YSn2Te4 in Cmcm
functional: r2SCAN+rVV10
ρλ along the worst axis: 46.4 ×10⁻¹⁶ Ω m²

Nb5V5Si6 in Pm
functional: r²SCAN
ρλ along the worst axis: 34.4 ×10⁻¹⁶ Ω m²
current spin polarization: -18 %